Calculated properties

With DFT-r2SCAN, we obtain for a neutral aluminum vacancy (V_Al) (14-fold site) in Fe2PtAl3 [P4/mmm, no. 123] (24-atom cell) (remark: doubtful) a net spin moment of the cell of 16.28 μB. With DFT-r2SCAN, we obtain for palladium replacing cobalt (Pd_Co) in MgCo2P2 [I4/mmm, no. 139] (1 in 10) a density of states within about 0.4 eV of the Fermi level of 0.556 states/eV per atom.